## Na2InGaTe4 (Fmm2)
HSE06 results
theoretical band-gap energy: 1.25 eV

## Sc2Ti2Ir3 (R-3m), +3% uniaxial strain parallel to [1-100]
PBEsol results
theoretical band-gap energy: 0.00 eV

## C4H16B5NO11 (P1), biaxial ε∥ = -1.5%, (001) plane
HSE06+D3 results
theoretical band-gap energy: 7.26 eV

## Ta3Nb2CrC6 (P3m1)
PBEsol+SOC results
theoretical band-gap energy: 0.00 eV